DFT results

## rock-salt PbSe, oxygen interstitial (Oᵢ)
hybrid DFT (HSE06) results
O–Se nearest-neighbour bond length for charge 0: 1.80 angstrom
O–Pb nearest-neighbour bond length for charge -2: 2.31 angstrom